First-principles data

| Crystal | Symmetry | Case | Functional | Remark | Result |
|---|---|---|---|---|---|
| tetragonal BiOCl | P4/nmm | sheet, 1 layer | PBE+D4 | - | valence band maximum below the vacuum level 7.4 eV |
| marcasite-type RuSb2 | - | (010) slab, 10.0 Å film | GGA-PBE | - | WF 4.6 eV |
| Bi3GeSbSe7 | P3m1, #156 | neutral interstitial antimony, 36-atom cell, from the pure elements | rVV10 | - | ΔE_f 2.4 eV |
| Al4As3N | Pm-3m, #221 | - | vdW-DF-cx | doubtful | average DOS within approximately ±0.4 eV of the Fermi level 0.298 states/eV per atom |
| GeSi6Sn | P-42m, #111 | neutral tin antisite on the silicon site (next to 1 Ge, 2 Si and 1 Sn), 32-atom cell, from the pure elements | PET-MAD-S 1.6 (machine-learned potential) | - | ΔE_f 0.4 eV |
| MoN | P63/mmc | neutral Mo vacancy (site 1 of 2), under -0.8% of biaxial strain in the (0001) plane, 32-atom cell, Mo-rich | LDA | doubtful: it includes the strain energy of another functional's geometry | ΔE_f 1.8 eV |
| SiO2 | P1 | B substituting for Si (site 1 of 4), 1 in 8 | WC | - | net magnetic moment of the simulation cell (spin only) 1 Bohr magnetons; maximum local spin moment 0.337 Bohr magnetons |
| CoCu | P-6m2, #187 | (11-20) slab, 8.6 Å film | PW91 | - | calculated bandgap 0.0 eV |